silver nickelate [P2_1/c] by r2SCAN+U (remark: the magnetic order is undecided) → net magnetic moment 0.2 μB/atom
Sc3CoC4 [Immm] by r2SCAN → density 4.55 g/cm³, energy above competing phases -50 meV/atom, cohesive energy 6.44 eV/atom, states at Fermi level 0.35 per eV per atom
GaRuO4 [I41md] by r2SCAN+rVV10 → largest atomic moment 1.39 μB, magnetisation 0.00 T, lead of parallel spins over the best other order -216 meV per magnetic atom
Mn2RuBe [F-43m] by r2SCAN → bulk modulus 148 GPa